Within hybrid DFT (HSE06), LuZr2NbO8 (space group I-4, no. 82) is found to have a theoretical E_g^dir of 5.259 eV.

Cs2AgI (space group P4/mmm, no. 123) was studied in DFT (r2SCAN), where its enthalpy of formation equals -0.89 eV atom⁻¹.

Within DFT (LDA), Na3TeF (space group Pm-3m, no. 221) is found to have a V/N of 19.1 Å3/atom.

RbTlHgS2 (space group P2/c, no. 13) was studied in DFT (r2SCAN), where its theoretical band gap E_g equals 1.85 eV.

Pt5Ga (space group Cmmm, no. 65) was studied in DFT-PBEsol, where its lowest zone-centre optic mode frequency (negative when imaginary) equals 88.05 cm-1.

Ti2Li (space group I4/mmm, no. 139) was studied in PET-OMAD-S (machine-learned potential), where its enthalpy of formation equals 0.16 eV atom⁻¹.

Within rev-vdW-DF2, carbon ditelluride (space group Pa-3, no. 205) (at 6 GPa) is found to have a V/N of 26.8 Å3/atom.

Nb3TiC2Ge2 (space group P3m1) was studied in DFT (r2SCAN), where its lattice parameter along the a axis equals 3.200 angstrom, its lattice constant c equals 12.71 angstrom, its volumetric mass density equals 7.303 g/cm³ and its mean nearest-neighbour (NN) spacing equals 2.316 angstrom.

Within optB88-vdW, MgPbSe2 (space group P-3m1, no. 164) is found to have a Debye temperature from elastic constants of 232.8 K.

RbMg4Sb3 (space group P4/mmm, no. 123) was studied in DFT (r2SCAN), where its electron band mass equals 0.38 m_0.

HfZr2VN4 (space group Pmmm, no. 47) was studied in PBEsol+DMFT, where its maximum long-time d-shell magnetic moment in the paramagnetic phase equals 1.953 μB and its highest instantaneous on-site magnetic moment of the d electrons equals 2.422 μB.

MgCdZnTe3 (space group P1, no. 1) was studied in hybrid DFT (HSE06), where its theoretical band gap E_g equals 2.37 eV.